Simulation summary

Crystal, Symmetry, System, Theory, Remark, Result
Ca4MgAg3, P4/mmm, -, r2SCAN meta-GGA, -, density of states within about 0.4 eV of the Fermi energy 0.704 states/eV per atom
RbK2Cu3As2, "R-3m, rhombohedral", "Ge-on-As substitution, 1 in 8", revM11, doubtful, calculated widest gap in the density of states around EF 5.308 eV; calculated gap between the highest occupied and lowest unoccupied levels 5.308 eV
La3Ag2Zn, -, "(110)-oriented film, about 11 Å thick ({110} on the underlying cubic axes)", DFT (PBEsol), -, WF 2.88 eV
ZrNb2N3, "R32, rhombohedral", "C-on-N substitution, 16.7% C", HISS, -, density of states within about 0.4 eV of the Fermi energy 0.281 states/eV per atom